compound; space group; functional; calculated band gap [eV]
tetragonal HfSnGe2O8; I-4; BEEF-vdW; 2.14